Within r2SCAN+rVV10, an antiparallel bilayer of HfSe2 midway between AbC AcB and AbC BaC stacking (under a vertical pressure of 4 GPa, sites lettered from the bottom, anions in capitals) (remark: not checked against measurements) is found to have an energy (enthalpy) with respect to AbC AcB stacking of 36.99 meV per unit cell and a d_int (distance between the layers' facing atomic planes) of 2.890 Å.
Within LDA, antiparallel bilayer PtS2 halfway between the AbC AcB and AbC BaC stackings (at 8 GPa vertical pressure, sites listed from the bottom up, capitals for anions) (remark: not checked against measurements) is found to have an energy (enthalpy) with respect to AbC AcB stacking of 84.86 meV per unit cell and a d_int (distance between the layers' facing atomic planes) of 2.282 Å.
bilayer 1T-PtSe2 with antiparallel AbC–CbA stacking order (at 4 GPa vertical pressure, sites listed from the bottom up, capitals for anions) was studied in optB86b-vdW (remark: not checked against measurements; sensitive to the choice of valence shells), where its energy (enthalpy) with respect to AbC AcB stacking equals 383.79 meV per unit cell and its d_int (distance between the layers' facing atomic planes) equals 3.298 Å.